* GaBaGeH [P3m1]: PET-OMAD-S (machine-learned potential) ΔE_f -0.55 eV/atom